First-principles data

[r2SCAN+U] Fe21O23 in P1: compression modulus = 161 GPa